Calculated properties

Crystal, Space group, Method, Result
Sc₄Ti₂Ge₃C₃, C2/c, r2SCAN meta-GGA, "electrons per atom (filled shells, Sc 3d) 1.8; electrons per atom (filled shells, Ti 3d) 2.8; band centre from the Fermi level (filled shells, Ti 3d) -2.47 eV; electrons per atom (filled shells, Ge 4s) 1.5; band centre from the Fermi level (filled shells, Ge 4s) -8.39 eV; electrons per atom (filled shells, Ge 4p) 3.0"
intermetallic Sr₂Mg₃Zn₄, Cmce, r2SCAN meta-GGA, "electrons per atom (filled shells, Zn 3d) 10; band centre from the Fermi level (filled shells, Zn 3d) -7.34 eV"